Calculated properties

Compound, Symmetry, Method, G_Hill [GPa], E_VRH [GPa], Elastic stiffness coefficient c11 [GPa], Elastic stiffness coefficient c12 [GPa], Elastic stiffness coefficient c13 [GPa], Elastic stiffness coefficient c33 [GPa]
ScTi₂NiO₆, R3, SevenNet-0 (machine-learned potential), 57.11, 153.3, 253.5, 138.6, 118.9, 208.0